Computed values

Calculations on YInSn (#156) with r2SCAN meta-GGA yield an average net Bader charge per Y atom of 1.57 e, an average net Bader charge per In atom of -0.58 e and an average net Bader charge per Sn atom of -0.99 e.
With r2SCAN meta-GGA, we obtain for Sc8FeAl2 (#12) an average net Bader charge per Sc atom of 0.91 e, an average net Bader charge per Fe atom of -2.52 e and an average net Bader charge per Al atom of -2.36 e.
With r2SCAN+U+rVV10, we obtain for K2TlCrI6 (#148) an average net Bader charge per K atom of 0.86 e, an average net Bader charge per Tl atom of 0.60 e, an average net Bader charge per Cr atom of 1.27 e and an average net Bader charge per I atom of -0.60 e.
With r2SCAN meta-GGA, we obtain for LiPd7 (#225) an average net Bader charge per Li atom of 0.87 e and an average net Bader charge per Pd atom of -0.12 e.